Simulation summary

silver iron fluoride AgFeF<sub>5</sub> [C2/c, No. 15] | r²SCAN+U | average QTAIM charge of Ag 1.29 e | average QTAIM charge of Fe 2.16 e | average QTAIM charge of F -0.69 e
W<sub>4</sub>Mo<sub>4</sub>Cr intermetallic [Fmmm, No. 69] | DFT-r2SCAN | average QTAIM charge of W -0.17 e | average QTAIM charge of Mo 0.08 e | average QTAIM charge of Cr 0.39 e
magnesium cadmium neptunium oxide MgCd<sub>2</sub>NpO<sub>6</sub> [P2<sub>1</sub>/c, No. 14] | r²SCAN+U | average QTAIM charge of Mg 1.77 e | average QTAIM charge of Cd 1.33 e | average QTAIM charge of Np 2.80 e | average QTAIM charge of O -1.20 e
ZrAgCsSe<sub>2</sub>S [P2<sub>1</sub>/m, No. 11] | r²SCAN+rVV10 | average QTAIM charge of Cs 0.80 e | average QTAIM charge of Ag 0.25 e | average QTAIM charge of Zr 2.07 e | average QTAIM charge of Se -1.08 e | average QTAIM charge of S -0.97 e